Calculated properties

Within HSE06 hybrid DFT, N occupying the oxygen site in amorphous 2:2:1 In-Ga-Zn oxide (at the oxygen site bound to gallium at 1.86 and 1.92 Å and to indium at 2.17 Å before defect formation) (remark: a learned potential made the glass; not checked against measurements, and a related check on crystals missed; a single hole may be bound too weakly; one site in one model) is found to have an effective U of the defect of -0.19 eV. An F atom (in F5W; bonded to W; F-W 1.83 Å; one of 3 alike) of the adsorbed product of the step WF6 → WF5* + F* on bare wurtzite ZnO(10-10) (coverage 0.75 per nm²) was studied in r2SCAN+rVV10 (remark: the product may have lower forms), where its z − z(top heavy atom of the adsorbate-free surface) equals 2.4 Å.